According to DFT (r2SCAN), Sc2TaRu3 [Cmmm] has an average Bader charge of Sc of 1.52 e, an average Bader charge of Ta of 1.22 e and an average Bader charge of Ru of -1.42 e.

At the r²SCAN+rVV10 level, MgTe [Cmcm] shows an average Bader charge of Mg of 1.60 e and an average Bader charge of Te of -1.60 e.